Computed values

- hydrogen-terminated Si(001)-2×1 surface, reaction Ga(CH3)3(g) + H* → Ga(CH3)2* + CH4(g) (exchange with a surface group; the two bonds swap partners) at a surface Si atom, slab area 2.36 nm² per cell: transition-state theory on HSE06-D3(BJ)//r²SCAN+rVV10 with a CCSD(T) cluster correction (remark: not checked against measurements) common logarithm of the rate coefficient in s⁻¹ for reaction from the adsorbed state at T = 800 °C 5.8, common logarithm of the rate coefficient in s⁻¹ for reaction from the adsorbed state at T = 1000 °C 6.8